Computed values

Task: estimate the rev-vdW-DF2 result for MoOF* → MoF* + O* on Mo(110) precovered with 8.9 C/nm² (1.12 nm² cell) (remark: this method missed its lab check on clean surfaces' barriers; the layer has a lower arrangement that the search missed; the surface itself rearranges; the layer rearranges into a higher form than its reference, and a lower one may exist; may include a further rebuilding of the surface).
Answer: transition-state destabilization relative to the clean surface, both energies referenced to the gas (positive = less stable) -1.39 eV

Q: What does RPBE//rev-vdW-DF2 give for the bond-breaking step RuO4* → RuO3* + oxygen adatom on ruthenium (0001) with a preadsorbed NH density of 5.9 nm⁻² (1.02 nm² cell) (remark: the clean surface's value is doubtful)?
A: The transition-state destabilization relative to the clean surface, both energies referenced to the gas (positive = less stable) is 0.75 eV.

Q: What does rev-vdW-DF2 give for the reaction RhCl(CO)2* → RhCl(CO)* + CO* on Rh(111) precovered with 7.9 CO per nm² (1.01 nm² cell) (remark: this method missed its lab check on clean surfaces' barriers)?
A: The transition-state destabilization relative to the clean surface, both energies referenced to the gas (positive = less stable) is 1.38 eV.